Simulation summary

[DFT (r2SCAN)] MgI₂O₈ [P2, #3]: density = 4.99 g/cm³, energy above competing phases = 191 meV/atom, cohesive energy = 3.06 eV/atom
[r2SCAN+rVV10] PdCl2 [P42/m]: density = 4.14 g/cm³, energy above competing phases = 18 meV/atom, cohesive energy = 3.05 eV/atom; vs experiment: PdCl2 (phase not stated): density = 4 g/cm³ (291 K), cohesive energy = 2.83 eV per atom (heats of formation)
[r2SCAN+rVV10] Cs₃ZrAs₂ [Ibam, #72]: density = 4.46 g/cm³, energy above competing phases = 58 meV/atom, cohesive energy = 3.13 eV/atom, states at Fermi level = 0.13 per eV per atom
[r2SCAN+U] RbFePdF₆ [F4̄3m, #216]: density = 4.33 g/cm³, energy above competing phases = 11 meV/atom
[DFT (r2SCAN)] KGa(CN₂)₂ [C2/m, #12]: density = 2.93 g/cm³, energy above competing phases = 105 meV/atom, cohesive energy = 5.01 eV/atom
[DFT (r2SCAN)] Cs₂KYI₆ [Fm3̄m, #225]: density = 3.76 g/cm³, energy above competing phases = 26 meV/atom, cohesive energy = 3.11 eV/atom
[r2SCAN+U] vacancy-ordered double perovskite Cs2MoCl6 [Fm-3m]: density = 3.40 g/cm³, energy above competing phases = -58 meV/atom
[DFT (PBE)] NaBiTe2 [R-3m]: density = 6.01 g/cm³, energy above competing phases = -45 meV/atom, cohesive energy = 2.66 eV/atom
[r2SCAN+U] LiCrO₂ [Cmc2₁, #36]: density = 4.23 g/cm³, energy above competing phases = 33 meV/atom
[r2SCAN+rVV10] RaHgSe₂ [Amm2, #38]: density = 7.37 g/cm³, energy above competing phases = -5 meV/atom, cohesive energy = 3.26 eV/atom
[DFT (r2SCAN)] LaMn2Ge2 [I4/mmm]: density = 6.63 g/cm³, energy above competing phases = -136 meV/atom, states at Fermi level = 0.42 per eV per atom
[r2SCAN+rVV10] ordered BiI₁.₅Cl₁.₅ [C2/c, #15]: density = 4.96 g/cm³, cohesive energy = 2.52 eV/atom
[DFT (r2SCAN)] Co₅B₂P [I4/mcm, #140]: density = 7.89 g/cm³, energy above competing phases = 62 meV/atom, cohesive energy = 5.18 eV/atom, states at Fermi level = 0.47 per eV per atom
[r2SCAN+U] NaHf2VF11 [C2/m]: density = 4.94 g/cm³, energy above competing phases = -16 meV/atom
[r2SCAN+U] CoAuF6 [P-1]: density = 5.59 g/cm³, energy above competing phases = 14 meV/atom
[DFT (r2SCAN)] Li₂ZrN₂ [P3̄m1, #164]: density = 4.37 g/cm³
[DFT (PBE)] V₆GaSn [F4₁32, #210]: density = 7.05 g/cm³, energy above competing phases = 1 meV/atom, cohesive energy = 4.89 eV/atom, states at Fermi level = 1.82 per eV per atom
[DFT (PBE)] TiNb₄ [I4/mmm, #139]: density = 7.79 g/cm³, energy above competing phases = 32 meV/atom, cohesive energy = 6.62 eV/atom, states at Fermi level = 1.84 per eV per atom
[DFT (PBE)] CrRu2Ir5 [Cmmm]: density = 18.00 g/cm³, energy above competing phases = 56 meV/atom, cohesive energy = 6.87 eV/atom, states at Fermi level = 0.98 per eV per atom
[DFT (r2SCAN)] Cs₂Ga₂GeAs₄ [C2/c, #15]: density = 4.78 g/cm³, energy above competing phases = 25 meV/atom, cohesive energy = 2.97 eV/atom
[DFT (PBE)] LuCrB₄ [Cmmm, #65], no spin: density = 7.98 g/cm³, cohesive energy = 6.23 eV/atom, states at Fermi level = 0.09 per eV per atom
[DFT (r2SCAN)] YPtAs [P6̄2m, #189]: density = 10.27 g/cm³, energy above competing phases = 110 meV/atom, cohesive energy = 5.49 eV/atom, states at Fermi level = 0.07 per eV per atom
[r2SCAN+U+rVV10] rutile VO2 [P42/mnm]: density = 4.70 g/cm³; vs experiment: density = 4.65 g/cm³ (C4 (rutile type))
[DFT (r2SCAN)] TcO2 [P42/mnm]: density = 6.50 g/cm³, cohesive energy = 5.65 eV/atom, states at Fermi level = 0.082 per eV per atom; vs experiment: TcO2 (P21/c): density = 6.9 g/cm³
[DFT (r2SCAN)] K4SmZn3 [P-3m1]: density = 2.35 g/cm³, energy above competing phases = 46 meV/atom, states at Fermi level = 0.64 per eV per atom
[DFT (r2SCAN)] Mn₃Ni₂Al [Cmmm, #65]: density = 6.53 g/cm³, energy above competing phases = 62 meV/atom, cohesive energy = 4.04 eV/atom, states at Fermi level = 0.35 per eV per atom
[r2SCAN+U] AgCoF₆ [P1̄, #2]: density = 4.54 g/cm³, energy above competing phases = 15 meV/atom
[r2SCANh] NaMnH3 [P4/mmm]: density = 2.56 g/cm³
[DFT (r2SCAN)] GdAu₂ [Fddd, #70]: density = 13.91 g/cm³, cohesive energy = 4.37 eV/atom, states at Fermi level = 0.537 per eV per atom
[DFT (r2SCAN)] SrRhF₈ [P1̄, #2]: density = 3.77 g/cm³, energy above competing phases = 59 meV/atom, cohesive energy = 3.64 eV/atom
[DFT (PBE)] BaCl3 [R-3m]: density = 3.71 g/cm³, energy above competing phases = 282 meV/atom, cohesive energy = 3.24 eV/atom, states at Fermi level = 0.51 per eV per atom
[DFT (r2SCAN)] Mg₅Au₅Sn₇ [P3m1, #156]: density = 7.93 g/cm³, energy above competing phases = 27 meV/atom, cohesive energy = 3.24 eV/atom, states at Fermi level = 0.31 per eV per atom